[r²SCAN] Ca7HfN6 (space group Ibam): effective electron mass in the a direction = 0.41 m_e, electron effective mass me* along the c direction = 0.42 m_e, electron effective mass along the b axis = 0.47 m_e
[r2SCAN+U] NiMnF6 (space group R-3): ab-plane effective electron mass = 5.0 m_e, electron effective mass me* along the c direction = 2.6 m_e
[r2SCAN+U] Mn3Ga2O8 (space group C2/m): effective electron mass at 3° to the [10−1] direction = 2.9 m_e, electron effective mass along the b axis = 3.6 m_e, effective electron mass at 29° to the [101] direction = 8.7 m_e
[r2SCAN+rVV10] Rb2VPoSe2 (space group C2/m): me* (15° from c*) = 1.4 m_e, electron m* at 15° relative to the a axis = 2.7 m_e, electron effective mass along the b axis = 4.5 m_e
[r²SCAN] sodium bifluoride (space group R-3m): ab-plane effective electron mass = 0.63 m_e, electron effective mass me* along the c direction = 0.63 m_e
[r²SCAN] thallium oxyfluoride (space group Pnma): effective electron mass in the a direction = 0.28 m_e, electron effective mass me* along the c direction = 0.31 m_e, electron effective mass along the b axis = 0.38 m_e
[r²SCAN] TiP2S6 (space group Fdd2): electron effective mass me* along the c direction = 2.1 m_e, electron effective mass along the b axis = 7.2 m_e, effective electron mass in the a direction = 11 m_e
[r²SCAN] YAuO3 (space group P21/m): electron effective mass along the b axis = 0.93 m_e, me* at 17° from c = 1.0 m_e, me* (17° from a*) = 2.6 m_e
[r²SCAN] CeRhSe3 (space group Pnma): electron effective mass along the b axis = 0.67 m_e, electron effective mass me* along the c direction = 0.89 m_e, effective electron mass in the a direction = 2.0 m_e
[r2SCAN+rVV10] LiNpSnCl6 (space group P-31c): ab-plane effective electron mass = 41 m_e, electron effective mass me* along the c direction = 42 m_e
[r2SCAN+rVV10] Cs6H2Br3F (space group C2/m): electron effective mass along the b axis = 0.58 m_e, me* (3° from c*) = 0.64 m_e, electron m* at 3° relative to the a axis = 0.75 m_e
[r²SCAN] Ca5TiN4F2 (space group Amm2): electron effective mass along the b axis = 0.62 m_e, effective electron mass in the a direction = 0.74 m_e, electron effective mass me* along the c direction = 0.83 m_e
[r2SCAN+rVV10] Sr3P2F (space group C2/c): effective electron mass at 14° to the [101] direction = 0.60 m_e, electron m* at 28° relative to the a axis = 2.4 m_e, electron effective mass along the b axis = 36 m_e
[r2SCAN+rVV10] Ba3UVS6 (space group R-3c): ab-plane effective electron mass = 8.0 m_e, electron effective mass me* along the c direction = 1.1 m_e
[r²SCAN] Ag3IF2 (space group C2/m): effective electron mass at 5° to the [10−1] direction = 0.27 m_e, electron effective mass along the b axis = 0.30 m_e, me* (25° from c*) = 0.35 m_e
[r2SCAN+rVV10] FrTl4Br5 (space group Immm): effective electron mass in the a direction = 0.40 m_e, electron effective mass along the b axis = 0.42 m_e, electron effective mass me* along the c direction = 0.80 m_e